Calculated properties

With scalar-relativistic r2SCAN, we obtain for an isolated pair of neutral He and Sr atoms (lowest electronic state found, spin-unrestricted) a net number of unpaired spins at a separation of 0.7 Å of 0.00, a net number of unpaired spins at a separation of 0.8 Å of 0.00, a net number of unpaired spins at a separation of 0.9 Å of 0.00, a net number of unpaired spins at a separation of 1 Å of 0.00, a net number of unpaired spins at a separation of 1.1 Å of 0.00 and a net number of unpaired spins at a separation of 1.2 Å of 0.00.
With scalar-relativistic r2SCAN, we obtain for an isolated pair of neutral He and S atoms (lowest electronic state found, spin-unrestricted) a net number of unpaired spins at a separation of 0.6 Å of 0.00, a net number of unpaired spins at a separation of 0.7 Å of 0.00, a net number of unpaired spins at a separation of 0.8 Å of 0.00, a net number of unpaired spins at a separation of 0.9 Å of 0.00, a net number of unpaired spins at a separation of 1 Å of 0.00 and a net number of unpaired spins at a separation of 1.1 Å of 0.00.
Calculations on a neutral Cd atom interacting with a neutral La atom in vacuum (lowest electronic state found, unrestricted calculation) with scalar-relativistic LDA (remark: unlike r2SCAN's) yield a net number of unpaired spins at a separation of 0.35 Å of 1, a net number of unpaired spins at a separation of 0.6 Å of 3, a net number of unpaired spins at a separation of 1 Å of 3, a net number of unpaired spins at a separation of 1.5 Å of 1 and a net number of unpaired spins at a separation of 1.6 Å of 1.
Calculations on a neutral Ar atom interacting with a neutral Hg atom in vacuum (lowest electronic state found, unrestricted calculation) with scalar-relativistic r2SCAN yield a net number of unpaired spins at a separation of 3.5 Å of 0.00.